Simulation summary

crystal; symmetry; system; method; remark; substitution energy [eV]
cubic indium arsenide; F4̄3m; In-site Ga, 1 in every 16 substituted; PET-OMAD-S+D3(BJ) (machine-learned potential); -; -0.2
GaP (gallium phosphide); R3m; Ga-site Sn, +1.6% (111) epitaxial strain, dopant fraction 1/16; DFT (LDA); -; 1.4
ordered Si₀.₅Ge₀.₂₅Sn₀.₂₅; R3m; Sn-site Mg, 1 in every 7 substituted; LAK; doubtful; 1.5
Zn₂CdSb₂P₄; P4̄2m; Cd-site Ga, 1 in every 4 substituted; DFT (LDA); doubtful: it includes the strain energy of another functional's geometry; 0.0